{"formula": "ZrGa3", "sg": "I4/mmm", "case": "on the lattice of TiGa3", "xc": "PBE", "DOS near E_F (about ±0.2 eV) [states/eV per atom]": 0.270, "avg. Fermi velocity v_F [10⁵ m/s]": 7.353, "direction-averaged ω_p [eV]": 5.193, "ab-plane unscreened plasma frequency [eV]": 5.328, "Drude plasma energy ħω_p along the c axis [eV]": 4.912, "orientation-averaged ρλ product [10⁻¹⁶ Ω m²]": 14.80}
{"formula": "NbZrO4 (niobium zirconium oxide)", "sg": "P-4m2, #115", "xc": "PBEsol", "DOS near E_F (about ±0.2 eV) [states/eV per atom]": 0.637, "G_VRH [GPa]": 75.25, "Young's modulus (Voigt–Reuss–Hill average) [GPa]": 201.1, "second-order elastic constant C11 [GPa]": 413.3, "second-order elastic constant C12 [GPa]": 221.6, "second-order elastic constant C13 [GPa]": 79.57}
{"formula": "AgBiNI", "sg": "Pm, #6", "case": "1.5 GPa", "xc": "PBE", "DOS near E_F (about ±0.2 eV) [states/eV per atom]": 0.251}
{"formula": "TiZrS3O", "sg": "Amm2, #38", "case": "constrained to the HfZrS3O lattice", "xc": "PBE", "remark": "doubtful", "DOS near E_F (about ±0.2 eV) [states/eV per atom]": 0.072}
{"formula": "Sb2B3N5", "sg": "R3m, #160", "xc": "r2SCAN", "DOS near E_F (about ±0.2 eV) [states/eV per atom]": 0.292}
{"formula": "In2GaS3 (indium gallium sulfide)", "sg": "Immm, #71", "xc": "PBE", "DOS near E_F (about ±0.2 eV) [states/eV per atom]": 0.315}
{"formula": "AuIn", "sg": "P4/mmm", "case": "+3% uniaxial strain along [001]", "xc": "PBE", "DOS near E_F (about ±0.2 eV) [states/eV per atom]": 0.331, "strain-induced change in total energy [meV atom⁻¹]": 5.087, "σ_uniaxial (tensile > 0) [GPa]": 2.127}
{"formula": "Mo3SiO4", "sg": "Imm2, #44", "case": "constrained to the Ti3SiO4 lattice", "xc": "PBEsol", "DOS near E_F (about ±0.2 eV) [states/eV per atom]": 0.631}